First-principles data

We ran DFT (r2SCAN) on lithium hexafluorostannate (space group P$\bar{3}$1m, trigonal) (cell parameters taken from Li$_{2}$PbF$_{6}$) (remark: without LO-TO splitting) and found that its highest phonon wavenumber at q = 0 (without LO–TO splitting) is 552 1/cm.